DFT results

Q: What does r2SCAN-D4//ωB97X-D3(BJ) give for the gas-phase dissociative electron attachment e⁻ + Ti(NHMe)(NMe2)3 → Ti(NMe2)3 + NHMe⁻ (remark: not checked against measurements)?
A: The reaction threshold energy from thermochemistry at 0 K is 3.28 eV.

Task: estimate the RPBE-D3//r2SCAN+rVV10 result for CO adsorption on the bare tetragonal-phase SrTiO3(001) slab, SrO termination (adsorbed as the whole molecule, 0.83 per square nanometre) (remark: the real surface's reconstruction is left out; a bond of the surface opens).
Answer: E_ads (negative for stable adsorption) -0.89 eV

Task: estimate the r2SCAN+rVV10 result for the band of the Si-H stretch of SiH bonded to three Si (5 modes per cell) at the reacting site before the step Si-H* + MoOCl4 → Si-MoOCl3* + HCl on hydrogen-terminated silicon (100)-(2×1) with one hydrogen atom at each end of every dimer (cell area 1.2 nm²).
Answer: intensity-weighted ⟨ν̃_harm⟩ 2158 1/cm, fundamental frequency in the Morse oscillator model 2077 1/cm and vibrational wavenumber in the harmonic approximation with hydrogen exchanged for deuterium 1552 1/cm

Task: estimate the r2SCAN+rVV10 result for the ligand transfer F* + Ga(NMe2)3 → NMe2* + GaF(NMe2)2, which hands NMe2 to a top Zr atom (originally bonded to 6 F) on β-ZrF4(100) (1.54 nm² cell).
Answer: Bader charge of the reacting Zr atom at the transition state 2.78 e, Bader charge of the reacting F atom at the transition state -0.75 e, Bader charge of the reacting Ga atom at the transition state 1.74 e and Bader charge of the reacting N atom at the transition state -1.24 e

Q: What does DD-RSH-CAM give for Gd on the Ga site in luzonite Ga0.75Al0.25As (P-43m) (ordered phase of the alloy)?
A: The only thermodynamically stable charge state is 0.00 e.

Q: What does HSE06 ΔSCF on r2SCAN+rVV10 geometries give for an F atom (in a molecule with no bond to the surface; bonded to C; F-C 1.31 Å; one of 4 alike) of intact adsorbed hexafluorobutadiene on amorphous Al2O3 with 7.2 OH groups/nm² (θ = 0.90 nm⁻²) (remark: its lab check passed, but had no case like this; one small patch, and a learned potential made the glass; the surface is metastable, as it has a lower form)?
A: The F 1s binding energy (referenced to the vacuum level of the adsorbate-free surface, calibrated to one measured line) is 693.51 eV.

Q: What does rev-vdW-DF2 give for the reaction Ni2Al3(s) + NiCp2(g) → 3 NiAl(s) + 15/2 C(s) + 5/2 CH4(g) (remark: this method missed its lab check, putting depositions too far uphill)?
A: The ΔE_elec of reaction is -6.35 eV, the Gibbs reaction energy at 200 °C, all gases at 1 bar each is -7.07 eV, the Gibbs reaction energy at 300 °C, all gases at 1 bar each is -7.21 eV and the Gibbs reaction energy at 400 °C, all gases at 1 bar each is -7.33 eV.

Q: What does rev-vdW-DF2 give for an ordered monolayer of the carboxylic acid C12H22O2 (R-COOH → RCOO* + ½ H2, R = undec-10-enyl) on pristine (110) face of RuAl (grafting density 3.99 molecules/nm², 1 per simulation cell) (remark: this kind of calculation missed its lab check; r2SCAN+rVV10's magnetism here may be an artefact; such tilts were far too large)?
A: The angle between the chain axis and the surface normal is 45 degrees.

Task: estimate the transition-state theory with Eckart tunneling on r2SCAN-D4//ωB97X-D3(BJ) result for the gas-phase ligand exchange Co(acac)2 + Si2H6 → CoH(acac) + CH3C(O)CHC(CH3)OSiH2SiH3 (acac: acetylacetonate) (remark: not checked against measurements).
Answer: log₁₀ of the second-order rate constant (cm³ molecule⁻¹ s⁻¹) in the infinite-pressure limit at 100 °C -30.4, log₁₀ of the second-order rate constant (cm³ molecule⁻¹ s⁻¹) in the infinite-pressure limit at 200 °C -25.5, log₁₀ of the second-order rate constant (cm³ molecule⁻¹ s⁻¹) in the infinite-pressure limit at 300 °C -22.3 and log₁₀ of the second-order rate constant (cm³ molecule⁻¹ s⁻¹) in the infinite-pressure limit at 400 °C -20.4

Q: What does rev-vdW-DF2 give for Al(CH3)2Cl adsorbed on Al/Ir-terminated IrAl(110) precovered with 9.8 F per nm² (1.02 nm² cell) (remark: the surface itself rearranges; the layer rearranges into a higher form than its reference, and a lower one may exist; an adsorbed state may be short-lived; it may split as it lands; the layer has a lower arrangement that the search missed; the search may have missed a lower arrangement of the layer; may include a further rebuilding of the surface)?
A: The shortest Al-Ir distance (adsorbate Al, surface Ir) is 2.74 Å, the shortest aluminum-aluminum bond from adsorbate to surface is 2.88 Å, the shortest C-Ir distance (adsorbate C, surface Ir) is 2.27 Å, the shortest C-Al distance (adsorbate C, surface Al) is 2.39 Å, the shortest H-Al distance (adsorbate H, surface Al) is 2.00 Å and the shortest Cl-Ir distance (adsorbate Cl, surface Ir) is 2.44 Å.

Task: estimate the r2SCAN on HSE06 geometries result for a complex of Si on the Al site and Ti on the Al site in 2H-aluminum nitride (charge -1, spin 3/2, about C1 symmetry, nucleus: Al with 4 N at 1.84 to 1.95 Å, 2.9 Å from the atom with the most spin) (remark: the isotropic part lacks core polarization).
Answer: ²⁷Al Fermi contact coupling A_iso 1.19 MHz and axial part b of the aluminum-27 hyperfine interaction (A∥ = A_iso + 2b) 2.39 MHz

Q: What does r2SCAN with a full core hole give for an O atom (neighbours Ga at 1.83 Å (which has 4 O), Ga at 2.01 Å (5 O), In at 2.24 Å (5 O); 3.27 Å from the defect) at an O vacancy (charge 0; the missing O was bonded to 2 In and 2 Ga; nearest metals In at 2.0 Å, In at 2.0 Å, Ga at 2.1 Å, Ga at 2.5 Å and Ga at 3.1 Å) in non-crystalline In-Ga oxide of metal composition In:Ga = 1:5 (remark: such values missed their lab check; a learned potential made the glass)?
A: The oxygen K-edge absorption threshold shift ΔE relative to the same atom in the absence of the defect is -0.47 eV and the shift of the intensity-weighted mean energy of the O K-edge absorption vs. the same atom with the defect absent is 0.14 eV.